Simulation summary

At the r2SCAN level, K2NiF4-type rubidium tetrafluorozincate shows a calculated E$_{gap}$ of 5.16 eV. At the PBE0-1/3 level, triclinic BrCl$_2$I$_3$Y$_2$ (space group P1) (on the lattice of Sc2Cl2I3Br) shows a calculated minimum direct band gap of 4.899 eV. According to vdW-DF, tetragonal Ca$_3$S$_4$Sn (space group P4/mmm) (at 6 GPa) has a V/N of 22.8 Å³ per atom. At the LAK level, cubic AlCuMgNi (space group F$\bar{4}$3m) shows an average DOS within approximately ±0.2 eV of the Fermi level of 0.363 states/eV per atom and an avg. Fermi velocity v$_F$ of 8.540 10⁵ m/s. According to LDA, cubic C$_4$HfTa$_3$ (space group Pm$\bar{3}$m) has a V/N of 10.9 Å³ per atom. At the MACE-MPA-0 (machine-learned potential) level, tetragonal NiY$_2$Zn (space group P4/mmm) shows a V/N of 21.1 Å³ per atom. According to HSE06, rhombohedral BrIMg$_4$N$_2$ (space group R$\bar{3}$m) has a V/N of 16.2 Å³ per atom. According to r2SCAN+rVV10, rhombohedral CGe$_2$Si$_2$ (space group R3m) has an average DOS within approximately ±0.2 eV of the Fermi level of 0.115 states/eV per atom. At the SevenNet-0 (machine-learned potential) level, monoclinic ordered AlP$_{0.4}$As$_{0.6}$ (space group C2) shows a compression modulus of 81 GPa. According to r2SCAN, orthorhombic Co$_2$GaHg$_3$Ni$_2$ (space group Fmmm) has a ρ of 12.81 g/cm3, a ⟨d$_{NN}$⟩ of 2.670 angstrom, a cell parameter a of 6.243 angstrom, a b of 8.664 angstrom, a c-axis length of 8.695 angstrom and a mean interatomic distance between gallium and its 8 nearest neighbouring atoms of 2.673 angstrom. At the rVV10 level, trigonal MoS$_3$SeTi (space group P3m1) shows a lowest zone-center optical phonon frequency (negative if imaginary) of 26.89 cm^-1. At the PBEsol level, trigonal BIn$_3$N$_3$P (space group P3m1) (+1% biaxial strain in the (11-20) plane) shows a lowest zone-center optical phonon frequency (negative if imaginary) of 58.22 cm^-1. At the TPSS level, orthorhombic AgAl$_3$Ti$_2$ (space group Cmmm) (+1.5% biaxial strain in the (010) plane) shows an average DOS within approximately ±0.2 eV of the Fermi level of 0.515 states/eV per atom. According to LDA, CoGa2Al6 (space group P-62m) has an average DOS within approximately ±0.2 eV of the Fermi level of 0.259 states/eV per atom. At the HLE17 level, cubic molybdenum (Mo) (space group Im$\bar{3}$m) (+1% uniaxial strain along [110], other dimensions held) shows an average DOS within approximately ±0.2 eV of the Fermi level of 0.746 states/eV per atom and an avg. Fermi velocity v$_F$ of 7.553 10⁵ m/s. At the rVV10 level, tetragonal Ba$_2$Cl$_2$MnO$_2$ (space group I4/mmm) (remark: not the ground state) shows a transverse elastic wave velocity in the polycrystal of 2.276 km/s and a Debye temperature derived from elastic moduli of 275.3 K. At the PBEsol level, PbHg2MgS4 (space group I-4) shows a relative permittivity ε$_r$ (electronic contribution, averaged over directions) of 7.258 and an isotropically averaged refractive index n(λ → ∞) of 2.694. At the PBEsol level, Rb2ZrCl2Br4 (space group C2/m) (+2% uniaxial strain along [010]) (remark: without LO-TO splitting) shows a highest Γ-point phonon frequency of 307 cm^-1. According to PBEsol, rhombohedral B$_2$BaGeO$_6$ (space group R$\bar{3}$) (-1.5% uniaxial strain along [0001]) (remark: without LO-TO splitting) has a highest Γ-point phonon frequency of 1223 cm^-1. At the B1WC level, tetragonal CdHg$_2$Te$_4$Zn (space group P$\bar{4}$m2) (+1% biaxial strain in the (110) plane) shows a calculated minimum direct band gap of 0.600 eV. According to PBEsol, tetragonal Nb$_2$Rh$_3$V (space group P4/mmm) (on the lattice of TaNb2Rh3) has an average DOS within approximately ±0.2 eV of the Fermi level of 0.983 states/eV per atom. At the r2SCAN+SOC level, tetragonal MoPdZr$_2$ (space group P4/mmm) shows an E$_{form}$ of -0.42 eV/atom. According to r2SCAN, In7NP6 (space group R3m) has an E$_{form}$ of -0.25 eV/atom. At the PBEsol+D3 level, tetragonal AlBGa$_2$N$_4$ (space group P$\bar{4}$2m) (+1.5% biaxial strain in the (001) plane) shows a calculated minimum direct band gap of 2.715 eV.